First-principles data

an adatom of P on free-standing monolayer 2H-WS2 | HSE06 (remark: the same atoms are lower as another defect; not checked against measurements) | binding energy of the free neutral atom to the sheet (positive if bound) 0.24 eV
freestanding 2H-MoS2 (monolayer, 2% biaxial compressive strain) with one S interstitial inside the sheet | rev-vdW-DF2 (remark: the same atoms are lower as another defect; not checked against measurements) | binding energy of the free neutral atom to the sheet (positive if bound) -3.92 eV
an adatom of Cu on free-standing monolayer InSe | HSE06 (remark: the same atoms are lower as another defect; not checked against measurements) | binding energy of the free neutral atom to the sheet (positive if bound) 1.12 eV
an adatom of Sb on free-standing monolayer 2H-MoTe2 | HSE06 (remark: not checked against measurements) | binding energy of the free neutral atom to the sheet (positive if bound) 0.08 eV